Computed values

amorphous InGaZnO4 of low density (5.24 g/cm³), O atom (bonded to 2 In and 2 Zn; 3.96 Å from the defect) at an O vacancy (charge 0; the missing O was bonded to 2 In and 2 Zn; nearest metals In at 1.5 Å, Zn at 2.3 Å, In at 2.3 Å, Zn at 3.3 Å and Ga at 3.4 Å) / HSE06 on r2SCAN geometries (remark: such values missed their lab check; a learned potential made the glass) / oxygen-17 quadrupolar coupling C_Q 4.57 MHz